Calculated properties

Q: What does GGA-PBEsol give for a neutral chromium-site vacancy in CrMnRuSb (space group F4̄3m) (32-atom host supercell, chemical potentials taken from the elemental phases) (remark: doubtful)?
A: The defect formation enthalpy ΔH_f is -0.53 eV.

Task: estimate the r²SCAN result for Cd substituting for Sn in CaLaPt4Sn2 (space group P-6m2) (1 in 8).
Answer: a 4.578 angstrom, c 9.365 angstrom, mean distance between the dopant and its 6 nearest neighbours 2.789 angstrom and atomic volume change ΔΩ/Ω_0 -0.071 %